At the r2SCAN+U level, ZnAlMoO4 (zinc aluminum molybdenum oxide) in No. 63 shows an average Zn Bader charge of 1.30 e, an average Al Bader charge of 2.55 e, an average Mo Bader charge of 1.99 e and an average O Bader charge of -1.46 e. At the r2SCAN+rVV10 level, RbLaMgTe3 (rubidium lanthanum magnesium telluride) in No. 63 shows an average Rb Bader charge of 0.81 e, an average La Bader charge of 1.75 e, an average Mg Bader charge of 1.59 e and an average Te Bader charge of -1.38 e. According to r2SCAN+rVV10, RbAgH2Br4 in No. 23 has an average Rb Bader charge of 0.85 e, an average Ag Bader charge of 0.49 e, an average H Bader charge of 0.29 e and an average Br Bader charge of -0.48 e. According to r2SCAN+U+rVV10, Fr2MnCl4 (francium manganese chloride) in No. 139 has an average Fr Bader charge of 0.88 e, an average Mn Bader charge of 1.46 e and an average Cl Bader charge of -0.80 e. According to r2SCAN+rVV10, Ba5In2As6 (barium indium arsenide) in No. 55 has an average Ba Bader charge of 1.32 e, an average In Bader charge of 0.56 e and an average As Bader charge of -1.29 e. At the r2SCAN+rVV10 level, Cs2Mg3Te4 (cesium magnesium telluride) in No. 72 shows an average Cs Bader charge of 0.79 e, an average Mg Bader charge of 1.60 e and an average Te Bader charge of -1.60 e. At the r²SCAN level, TaO(PO4) in P4/n shows an average Ta Bader charge of 3.11 e, an average P Bader charge of 3.94 e and an average O Bader charge of -1.41 e. At the r²SCAN level, MgFeSn2 in Cmcm shows an average Mg Bader charge of 1.53 e, an average Fe Bader charge of -0.63 e and an average Sn Bader charge of -0.45 e. At the r²SCAN level, Pd5ZnSb in P4/mmm shows an average Pd Bader charge of -0.24 e, an average Zn Bader charge of 0.57 e and an average Sb Bader charge of 0.65 e. According to r²SCAN, the Ca-Pd-Ag compound Ca4PdAg3 in No. 123 has an average Ca Bader charge of 1.34 e, an average Pd Bader charge of -1.50 e and an average Ag Bader charge of -1.28 e. At the r2SCAN+rVV10 level, C9H15F3O3 in No. 173 shows an average C Bader charge of 0.51 e, an average H Bader charge of 0.05 e, an average O Bader charge of -1.12 e and an average F Bader charge of -0.68 e. According to r²SCAN, the Mg-Fe-Sn compound MgFe4Sn6 in No. 121 has an average Mg Bader charge of 1.51 e, an average Fe Bader charge of -0.16 e and an average Sn Bader charge of -0.14 e. According to r²SCAN, VPd5 in Amm2 has an average V Bader charge of 1.20 e and an average Pd Bader charge of -0.24 e. At the r2SCAN+U level, La2NiO4 in P42/ncm shows an average La Bader charge of 2.10 e, an average Ni Bader charge of 1.26 e and an average O Bader charge of -1.36 e. At the r²SCAN level, Y2CuSe4 (yttrium copper selenide) in No. 11 shows an average Y Bader charge of 1.96 e, an average Cu Bader charge of 0.34 e and an average Se Bader charge of -1.07 e. At the r2SCAN+rVV10 level, Cs2GaBSe4 in No. 5 shows an average Cs Bader charge of 0.81 e, an average Ga Bader charge of 1.05 e, an average B Bader charge of 0.79 e and an average Se Bader charge of -0.87 e. According to r²SCAN, the Sr-In-Ga compound Sr3In7Ga4 in No. 12 has an average Sr Bader charge of 1.35 e, an average In Bader charge of -0.24 e and an average Ga Bader charge of -0.59 e. At the r²SCAN level, the Ca-Rh-Ga compound CaRh2Ga3 in No. 63 shows an average Ca Bader charge of 1.41 e, an average Rh Bader charge of -0.91 e and an average Ga Bader charge of 0.14 e. According to r²SCAN, the Cu-Ga compound Cu2Ga in No. 189 has an average Cu Bader charge of -0.06 e and an average Ga Bader charge of 0.12 e. According to r²SCAN, thulium pyrosilicate in No. 2 has an average Tm Bader charge of 2.29 e, an average Si Bader charge of 3.32 e and an average O Bader charge of -1.60 e. At the r²SCAN level, BaGeRuO5 in No. 15 shows an average Ba Bader charge of 1.63 e, an average Ge Bader charge of 2.43 e, an average Ru Bader charge of 1.90 e and an average O Bader charge of -1.19 e. According to r²SCAN, Na2PdSiP2 in No. 72 has an average Na Bader charge of 0.82 e, an average Pd Bader charge of -0.30 e, an average Si Bader charge of 1.65 e and an average P Bader charge of -1.49 e. At the r²SCAN level, AuTiS2 in R-3m shows an average Au Bader charge of 0.17 e, an average Ti Bader charge of 1.73 e and an average S Bader charge of -0.95 e. According to r²SCAN, the Mg-Ni-In compound MgNiIn in No. 11 has an average Mg Bader charge of 1.47 e, an average Ni Bader charge of -1.33 e and an average In Bader charge of -0.15 e. At the r²SCAN level, the Ca-Au-Zn compound CaAu2Zn6 in No. 123 shows an average Ca Bader charge of 1.46 e, an average Au Bader charge of -1.03 e and an average Zn Bader charge of 0.10 e. At the r2SCAN+rVV10 level, C6H6Au2N4Sn in C2/c shows an average Au Bader charge of 0.34 e, an average Sn Bader charge of 2.06 e, an average C Bader charge of 0.47 e, an average N Bader charge of -1.47 e and an average H Bader charge of 0.05 e. According to r²SCAN, Zr4AgAuC2 (zirconium silver gold carbide) in No. 38 has an average Zr Bader charge of 1.66 e, an average Ag Bader charge of -0.89 e, an average Au Bader charge of -1.38 e and an average C Bader charge of -2.19 e. According to r2SCAN+U, CaWF5 (calcium tungsten fluoride) in No. 14 has an average Ca Bader charge of 1.71 e, an average W Bader charge of 2.23 e and an average F Bader charge of -0.79 e. At the r²SCAN level, Cs2RbCo(CN)6 in No. 14 shows an average Cs Bader charge of 0.91 e, an average Rb Bader charge of 0.90 e, an average Co Bader charge of 1.01 e, an average C Bader charge of 0.86 e and an average N Bader charge of -1.48 e. According to r²SCAN, Ni4Sn3Sb9 (nickel tin antimonide) in No. 8 has an average Ni Bader charge of -0.35 e, an average Sn Bader charge of 0.25 e and an average Sb Bader charge of 0.07 e. At the r²SCAN level, CsRbBeF4 (cesium rubidium beryllium fluoride) in No. 11 shows an average Cs Bader charge of 0.93 e, an average Rb Bader charge of 0.90 e, an average Be Bader charge of 1.77 e and an average F Bader charge of -0.90 e. At the r²SCAN level, the Cu-Mn-Sn compound Cu2MnSn in No. 225 shows an average Cu Bader charge of -0.33 e, an average Mn Bader charge of 0.67 e and an average Sn Bader charge of -0.01 e.